Simulation summary

1. oxygen vacancy near the a-Al₂O₃/β-Ga₂O₃(2̄01) interface, a-Al₂O₃ side, 3.4 Å from interface 2, site with 3 Al nearest neighbors: TASK (remark: one site in one model; a nearby site is lower; a lower state of another sort isn't counted; a lower structure may be missing; the same calculation in HSE06 missed its lab check) (+2/0) charge-state transition level above the valence-band edge of β-Ga₂O₃ 3.55 eV